Task: estimate the rev-vdW-DF2 result for a stack of MoSe2, MoSe2 and WSe2 (bottom to top) in AbA BaB CbC stacking (bottom-up stacking notation, uppercase anions, strained into a commensurate 1×1 cell) (remark: not checked against measurements).
Answer: calculated bandgap energy 1.04 eV